Calculated properties

- tetragonal HfNi5As (hafnium nickel arsenide) in #123: HSE06 hybrid DFT (remark: doubtful: it includes the strain energy of another functional's geometry) E_form -0.42 eV/atom
- trigonal Sr3Sc2ZrO9 (strontium scandium zirconium oxide) in #164: MACE-MPA-0 (machine-learned potential) E_form -3.06 eV/atom
- tetragonal InCuFe2Te4 (indium copper iron telluride) in #121: DFT (PBEsol) E_form 0.03 eV/atom
- Ti7FeN2 in Fm-3m: AM05 (remark: not the ground state) E_form -0.77 eV/atom
- tetragonal Y2Ni3AlGe4 (yttrium nickel aluminum germanide) in #115: MACE-MPA-0 (machine-learned potential) E_form -0.67 eV/atom
- B11 TiAu in P4/nmm: r2SCAN meta-GGA E_form -0.49 eV/atom
- orthorhombic Co-Ag-Cu compound Co2Ag3Cu3 in #38: r2SCAN meta-GGA (remark: doubtful: it includes the strain energy of another functional's geometry) E_form 0.25 eV/atom
- tetragonal Ta-Al-Sn compound Ta4AlSn in #97: RPA@r2SCAN E_form 0.01 eV/atom
- tetragonal Pb2CdSeTe2 in #139: DFT-LDA E_form -0.33 eV/atom
- trigonal GaB2NSb2 in #156: SOGGA E_form 0.18 eV/atom
- tetragonal Mg-Ta-Ag compound Mg4TaAg5 in #123: WC E_form -0.11 eV/atom
- orthorhombic PbCd2Se2Te in #71: PET-OMAD-S (machine-learned potential) E_form -0.40 eV/atom
- Cd2PtO4 in Cmmm: BEEF-vdW E_form -0.88 eV/atom
- monoclinic Cd3AlGa2Bi3Te3 in #9: DFT (PBEsol) E_form -0.14 eV/atom
- NaZnSeH in R-3m: DFT-LDA E_form -0.63 eV/atom
- tetragonal Mg-Zr-Zn compound MgZrZn in #129: r2SCAN meta-GGA E_form -0.14 eV/atom
- tetragonal Au3Ge (gold germanide) in #139: DFT-LDA E_form 0.04 eV/atom
- 1T-NiTe2 in #164: r2SCAN meta-GGA (remark: doubtful: it includes the strain energy of another functional's geometry) E_form -0.22 eV/atom [expt.: formation enthalpy -21 kcal/mol (298 K)]
- tetragonal Pb2Hg2ZnTe5 (lead mercury zinc telluride) in #119: AM05 E_form -0.17 eV/atom
- rhombohedral Hf-Re-Fe compound Hf2Re3Fe in #166: DFT (PBEsol) E_form -0.36 eV/atom
- monoclinic Ca2GeSe4 in #11: HSE06 hybrid DFT E_form -1.32 eV/atom
- hexagonal CaPtO3 (calcium platinum oxide) in #186: RPA@r2SCAN E_form -1.50 eV/atom
- hexagonal ZrSe (zirconium selenide) in #194: HSE06 hybrid DFT (remark: doubtful: it includes the strain energy of another functional's geometry) E_form -1.48 eV/atom
- tetragonal V2FeGaN (vanadium iron gallium nitride) in #123: DFT-LDA (remark: doubtful: it includes the strain energy of another functional's geometry) E_form -0.69 eV/atom
- Cs4IrS4 in C2/m: vdW-DF-cx (remark: not the ground state; doubtful: it includes the strain energy of another functional's geometry) E_form -1.03 eV/atom
- CrWF6 in R-3: r2SCAN meta-GGA (remark: doubtful) E_form -2.58 eV/atom
- tetragonal Hf-Co-Al compound HfCo2Al in #123: r2SCAN meta-GGA E_form -0.50 eV/atom
- cubic Ba2CoNbO6 (barium cobalt niobium oxide) in #225: r2SCAN meta-GGA E_form -2.75 eV/atom
- monoclinic Sc3Te2S2 in #12: r2SCAN meta-GGA (remark: doubtful: it includes the strain energy of another functional's geometry) E_form -1.80 eV/atom
- tetragonal Ni4BGe in #123: optB88-vdW E_form -0.13 eV/atom
- monoclinic Zr2TaS6 (zirconium tantalum sulfide) in #12: rVV10 E_form -1.49 eV/atom
- orthorhombic Ni-In compound NiIn5 in #51: MACE-MPA-0 (machine-learned potential) E_form -0.04 eV/atom